First-principles data

crystal, symmetry, theory, maximum phonon wavenumber [cm^-1], highest zone-center longitudinal optical phonon frequency [cm^-1], DOS-weighted average phonon frequency ω_av [cm^-1], Debye temperature from the mean lattice vibrational frequency [K], largest gap in the vibrational density of states (VDOS) [cm^-1], zero-point energy (ZPE) [meV atom⁻¹]
Mg4MnTe4Se, I-4, r2SCAN+rVV10, 302, 295, 159, 306, 52, 29.6